Formula; Case; Theory; Remark; Result
dissociation of adsorbed CH3CH2CH2CH2 into adsorbed CH3CH2CHCH2 and H on Ru(10-15); -; rev-vdW-DF2; not checked against measurements; reaction energy (each species adsorbed separately) -0.64 eV
dissociation of adsorbed MoOCl into MoO* and Cl* on Si-terminated Mo5Si3(110); -; optB88-vdW//rev-vdW-DF2; this method puts whole depositions too far uphill; reaction energy (each species adsorbed separately) 0.10 eV
bare molybdenum(110); "reaction MoCl5 → MoCl4* + Cl* at a full inhibitor layer of (dimethylamino)trimethylsilane (bound by SiMe3(NMe2) → SiC5H14N* + ½ H2; 2.0 per nm²), less one molecule per cell,, 1.54 nm² of surface per supercell"; r2SCAN+rVV10; not checked against measurements; reaction energy (from the separated reactants to the adsorbed products) -7.40 eV
(0001) face of 4H-SiC with a single hydrogen atom on every outermost silicon; reaction Si-H* + Hf(NMe2)4 → Si-NMe2* + HfH(NMe2)3 (Hf(NMe2)4 = tetrakis(dimethylamido)hafnium), 0.98 nm² of surface per supercell; rev-vdW-DF2//r2SCAN+rVV10; "not checked against measurements; on the hexagonally stacked one of this polytype's two terraces"; reaction energy (from the separated reactants to the separated products) 0.83 eV